Calculated properties

formula, space group, functional, result
ClGeHO, "Pmm2, No. 25", DFT (PBE), ρ_calc 3.229 g/cm^3; ⟨d_NN⟩ 1.757 Å; unit-cell parameter a 3.303 Å; lattice parameter b 3.590 Å; cell length c 5.425 Å; average of the 6 shortest interatomic distances from the Ge site 2.519 Å
O8Ti3Zr, "I-42m, No. 121", DFT (PBEsol), ρ_calc 4.960 g/cm^3; ⟨d_NN⟩ 1.898 Å; unit-cell parameter a 4.844 Å; cell length c 10.35 Å; average of the 4 shortest interatomic distances from the Ti site 1.892 Å